Formula  Space group  Theory  Remark  ΔE_mix vs. P63mc MgTe and P63mc ZnTe [meV/atom]
Mg₃ZnTe₄  P6₃mc  PBEsol  doubtful: it includes the strain energy of another functional's geometry  11.15